DFT results

We ran M06-HF on Zr3Sn2S3Se7 (P3m1) and found that its calculated E_gap is 5.16 eV. We ran hybrid DFT (HSE06) on Ta5Mn4Ni (P4/mmm) ((001) plane strained biaxially by +3%) and found that its calculated E_gap is 0.00 eV. When Fr5BrClI3 (P1) (P1 ordered phase, 40% dissimilar pairs) is calculated with hybrid DFT (HSE06), the calculated E_gap is 4.49 eV. We ran HISS+SOC on In4SiS3 (Fmmm) and found that its calculated E_gap is 0.00 eV. We ran DFT (PBEsol) on Y4Si3 (I-43d) (1.5 GPa) and found that its calculated E_gap is 0.00 eV. When Ca2CrI6 (P-31m) (1 GPa) is calculated with hybrid DFT (HSE06), the calculated E_gap is 0.00 eV. When Mg3Y3Hg3TlIn2 (Imm2) (+0.75% shear deformation between [010] and [001]) is calculated with DFT (PBEsol), the calculated E_gap is 0.00 eV. We ran LMBJ on C22H18N2O2S4 (P21/c) and found that its calculated E_gap is 2.01 eV. When MgHg3S2TeSe (Pm) is calculated with HSEsol, the calculated E_gap is 0.33 eV. We ran hybrid DFT (HSE06) on wurtzite-stannite Cu2HgGeS4 (12 GPa) and found that its calculated E_gap is 1.70 eV. When Cu2HgGeS4 (high-temperature orthorhombic, Pmn21) at ambient pressure is measured, the band gap is 1.6 eV. We ran DFT (PBEsol) on Tl2Se (P-3m1) (using the In2Se cell parameters) and found that its calculated E_gap is 0.00 eV. When Ba2Ag2ZnO2Se2 (I4/mmm) is calculated with r2SCAN+D3(BJ), the calculated E_gap is 0.95 eV. When Ba2Ta3O8 (C2/m) is calculated with optB88-vdW, the calculated E_gap is 0.00 eV. When Ba2RuFeO6 (Fm-3m) (uniaxial strain ∥ [111]: +0.75%) is calculated with hybrid DFT (HSE06), the calculated E_gap is 1.38 eV. We ran HSE06+D3 on C34H44 (P-1) (0.5 GPa) and found that its calculated E_gap is 2.15 eV. We ran rMS-RPBEl on TaNbAu8Ag2 (P4/mmm) (uniaxial strain ∥ [001]: -0.75%) and found that its calculated E_gap is 0.00 eV.